compound, space group, case, functional, result
Al2CS, "I-42d, No. 122", -, PBEsol, minimum optical phonon frequency ω_min at the Γ point (imaginary modes negative) 183.4 cm-1; average high-frequency dielectric constant 6.703; zero-frequency electronic refractive index (directional average) 2.589
open-framework Si (Si24), Cmcm, +2.25% shear strain between [010] and [100], HSE06, avg. NN distance r_NN 2.335 Å; minimum first-shell distance around Si 2.332 Å; d_max from Si to its first coordination shell 2.372 Å